{"formula": "Pt3Zn3Sn2", "sg": "No. 25", "xc": "GGA-PBE", "heat of formation [eV/atom]": -0.29}
{"formula": "TaMoRhCo", "sg": "No. 47", "case": "at a pressure of 7.5 GPa", "xc": "GGA-PBE", "volume [Å³/atom]": 14.1}
{"formula": "SrCaTi2O6", "sg": "No. 121", "case": "biaxial ε∥ = +0.8%, (001) plane", "xc": "MACE-MPA-0 (machine-learned potential)", "volume [Å³/atom]": 12.0}
{"formula": "TiNbCo6", "sg": "No. 123", "case": "(001) in-plane biaxial strain of +1.5%, no out-of-plane cell relaxation", "xc": "GGA-PBEsol", "average DOS within approximately ±0.2 eV of the Fermi level [states/eV per atom]": 1.187, "strain energy per atom [meV per atom]": 7.906, "average of the two in-plane principal stresses (tension taken as positive) [GPa]": 7.742}